compound	symmetry	system	method	remark	result
tetragonal Ba3SnTi2O9	P4/mmm	at 15 GPa	GLLB-SC	doubtful	harmonic mean of the directional hole effective masses 1.539 m₀
tetragonal TiCo4Al8	I4/mmm	-	SevenNet-0 (machine-learned potential)	-	lowest optical phonon frequency at Γ (imaginary shown as negative) 84.17 cm⁻¹
tetragonal Fe9Pt2Co	P4/mmm	-	PBEsol	-	electronic DOS in a window of about ±0.4 eV centered on the Fermi energy 0.805 states/eV per atom; spin polarization near the Fermi level -44.44 %; highest spin magnetic moment among all atomic sites 2.815 Bohr magnetons
HfSiC2	P63mc	on the lattice of TiSiC2	GW (G0W0 from PBE)	-	computed bandgap 1.23 eV